When a surface Cu atom (bonded to 2 O; 0.7 Å below the adsorbate-free surface's top heavy atom) beside reacted SiHMe3 (split into C3H9Si (on O) and OH (with O from the slab, with no bond to the surface)) on clean Cu₂O(111) surface (coverage = 0.81/nm2) is calculated with HSE06 ΔSCF on r2SCAN+rVV10 geometries (remark: its lab check passed, but had no case like this; another termination may be more stable; the surface is metastable, as it has a lower form; includes a rearrangement of the slab; other products may be lower; less sure for a transition metal in a compound), the core-level Cu 2p3/2 binding-energy shift (relative to the substrate's own line) is 0.37 eV.